At the DFT (r2SCAN) level, a free-standing wire, 0.58 nm across and running along [001], of HfSi₂ (space group #63) (6 atoms per repeat, as Hf2Si4) shows a mean bond-length relaxation (d_relaxed − d_ideal)/d_ideal from the ideal cut of -1.1 % and a largest center-to-center distance between atoms across the nanowire of 4.2 Å.